First-principles data

| formula | case | method | remark | result |
|---|---|---|---|---|
| reaction Mo((CH3)3CN)* → Mo(CH3C(CH2)(CH3)N)* + H* on Mo(110) | - | optB88-vdW//rev-vdW-DF2 | the same calculation in rev-vdW-DF2 missed its lab check; a bond is so stretched that an adsorbate may be little more than its pieces; a ligand is bound by another atom than usual; the barrier may be too low, as DFT didn't follow the whole path | activation energy from the adsorbed reactant 0.83 eV |
| reaction CH3C* → CH2C* + H* on Si-terminated ZrSi2(021) (axes c < a < b) | - | RPBE//rev-vdW-DF2 | - | activation energy from the adsorbed reactant 1.03 eV |
| loss of one H atom from adsorbed C2H5 to the Ru(10-11) surface, leaving CH3CH* and H* | - | optB88-vdW//rev-vdW-DF2 | the same calculation in rev-vdW-DF2 missed its lab check | activation energy from the adsorbed reactant 0.32 eV |
| elementary step Al(CH3)3* → Al(CH3)2* + CH3* on Rh(111) in the presence of 7.0 preadsorbed CH3 per nm² | 1.01 nm² cell | r²SCAN+rVV10//rev-vdW-DF2 | the same calculation in rev-vdW-DF2 missed its lab check on clean surfaces' barriers; the saddle has no imaginary mode on a rigid slab; the saddle is mainly another motion than the bond's breaking; the slab's lower magnetic state isn't used | activation energy from the adsorbed reactant 0.43 eV; apparent activation energy relative to the gas-phase reactant -0.07 eV |
| the reaction CH2CC* → CH2* + C2* on Si-terminated hexagonal MoSi2(10-11) | - | r²SCAN+rVV10//rev-vdW-DF2 | the same calculation in rev-vdW-DF2 missed its lab check; the surface itself rearranges; the barrier may be too low, as DFT didn't follow the whole path | activation energy from the adsorbed reactant 0.96 eV |
| SiBrCH3* → CH3* + SiBr* on Si-terminated TaSi2(10-12) | - | rev-vdW-DF2 | this method missed its lab check; a lower path, on which other bonds change too, may exist | activation energy from the adsorbed reactant 1.30 eV |
| the reaction MoO(NH2)Cl4* → MoO(HCl)(NH)Cl3* on Mo/N-terminated β-Mo2N(001) | - | r²SCAN+rVV10//rev-vdW-DF2 | the same calculation in rev-vdW-DF2 missed its lab check; may include the slab's own magnetism | activation energy from the adsorbed reactant 2.04 eV |
| splitting of COOH* into co-products CO* and OH* on the (111) face of iridium | - | r²SCAN+rVV10//rev-vdW-DF2 | the same calculation in rev-vdW-DF2 missed its lab check | activation energy from the adsorbed reactant 0.50 eV |
| the reaction Al(MeCp)(CH3)* → Al(CH3)* + (MeCp)* on Al/Sc-terminated Al3Sc(111) | - | RPBE//rev-vdW-DF2 | the saddle has no imaginary mode on a rigid slab; the top lies below the separated reactants or products | activation energy from the adsorbed reactant -0.04 eV |
| the reaction SiOCH(CH2N(CH3)2)(CH3)* → dmap* + Si* on Ni-terminated δ-Ni2Si(100) (axes b < a < c) | dmap: 1-dimethylamino-2-propoxide | optB88-vdW//rev-vdW-DF2 | the same calculation in rev-vdW-DF2 missed its lab check; the saddle has no imaginary mode on a rigid slab | activation energy from the adsorbed reactant 0.97 eV |
| the reaction CH3C(O)CHCCH2* → CH3C(CH)O* + CH2C* on Si-terminated NiSi2(111) | - | RPBE//rev-vdW-DF2 | - | activation energy from the adsorbed reactant 1.38 eV; apparent activation energy relative to the gas-phase reactant -0.16 eV |
| the reaction SiFI2* → SiI2* + F* on Si/Ti-terminated C54-TiSi2(131) (axes a < b < c) | - | optB88-vdW//rev-vdW-DF2 | the same calculation in rev-vdW-DF2 missed its lab check; the barrier may be far too high, as the path may not begin at the reactant's lowest pose; further bonds break past the saddle | activation energy from the adsorbed reactant 0.48 eV |
| CH2CHC_ad → CHCHC_ad + H_ad on PtSi (011) (Si-terminated, axes b < a < c) | - | rev-vdW-DF2 | this method missed its lab check | activation energy from the adsorbed reactant 1.49 eV |
| loss of one H atom from adsorbed HN(CH3)2 to the surface, forming N(CH3)2* and H*, on Al-terminated CuAl2(001) (θ phase) | - | rev-vdW-DF2 | this method missed its lab check | activation energy from the adsorbed reactant 0.90 eV; apparent activation energy relative to the gas-phase reactant -0.32 eV |
| reaction Ti(CH3CH(CH3)OH)(CH3CH(CH3)O)3(NH2)* → Ti(CH3CH(CH3)O)3(NH2)* + CH3CH(CH3)OH* on N/Ti-terminated TiN(100) | - | rev-vdW-DF2 | this method missed its lab check | activation energy from the adsorbed reactant 0.67 eV |
| bond-breaking step that turns adsorbed AlH2I into adsorbed AlHI plus hydrogen adatom on Al/Ir-terminated IrAl(110) | - | r²SCAN+rVV10//rev-vdW-DF2 | the same calculation in rev-vdW-DF2 missed its lab check; a bond is so stretched that an adsorbate may be little more than its pieces | activation energy from the adsorbed reactant 0.12 eV |